DFT results

crystal, symmetry, functional, result, experimental value
half-Heusler ZrRhBi, -, "r2SCAN+rVV10, averaged at 300 K", mean hole mass 0.53 mₑ, -
ZnAl2S4, Fd-3m, "r2SCAN, averaged at 300 K", mean hole mass 0.75 mₑ, -
Sr2BiTaO6, "P21/c, No. 14", "r2SCAN, averaged at 300 K", mean hole mass 0.60 mₑ, -
SrCdGe2O6, R3, "a calculation of effective masses (r2SCAN on HSE06's structure, without spin-orbit coupling)", mean hole mass 4.47 mₑ; density-of-states mass of the electrons 0.28 mₑ; electron mass in the lightest direction 0.29 mₑ; electron mass in the heaviest direction 0.29 mₑ; electrons' distance to the next band at their edge 4.10 eV; density-of-states mass of the holes 13.34 mₑ, -
Ca3Ga2As4, "C2/c, No. 15", "r2SCAN+rVV10, averaged at 300 K", mean hole mass 0.29 mₑ, -
zinc-blende ZnS, "F-43m, No. 216", "r2SCAN, averaged at 300 K", mean hole mass 0.77 mₑ, "hole mass 0.59 m_e (zincblende, 300 K)"
LiTlSe, "P4/nmm, No. 129", "a calculation of effective masses (r2SCAN on HSE06's structure, without spin-orbit coupling)", mean hole mass 1.03 mₑ; density-of-states mass of the electrons 0.32 mₑ; electron mass in the lightest direction 0.26 mₑ; electron mass in the heaviest direction 0.51 mₑ; electrons' distance to the next band at their edge 3.27 eV; density-of-states mass of the holes 1.43 mₑ, -
PbBr2, "P-3m1, No. 164", "r2SCAN, averaged at 300 K", mean hole mass 0.95 mₑ, -
HgCdO2, "C2/m, No. 12", "r2SCAN+D4, averaged at 300 K", mean hole mass 1.31 mₑ, -
delafossite CuScO2, R-3m, "r2SCAN, averaged at 300 K", mean hole mass 2.23 mₑ, -
chalcopyrite AgAlSe2, I-42d, "r2SCAN, averaged at 300 K", mean hole mass 1.25 mₑ, -
SbAsTe3, "P3m1, No. 156", "r2SCAN, averaged at 300 K", mean hole mass 0.25 mₑ, -
CuAuI2, "C2/m, No. 12", "r2SCAN+rVV10, averaged at 300 K", mean hole mass 0.56 mₑ, -
cubic CdO2, Pa-3, "a calculation of effective masses (r2SCAN on HSE06's structure, without spin-orbit coupling)", mean hole mass 1.24 mₑ; density-of-states mass of the electrons 8.71 mₑ; electron mass in the lightest direction 2.83 mₑ; electron mass in the heaviest direction 2.83 mₑ; electrons' distance to the next band at their edge 1.99 eV; density-of-states mass of the holes 2.60 mₑ, -
PbSi3O8, "Immm, No. 71", "r2SCAN, averaged at 300 K", mean hole mass 1.61 mₑ, -
Ba2HgWO6, "R-3, No. 148", "r2SCAN, averaged at 300 K", mean hole mass 0.82 mₑ, -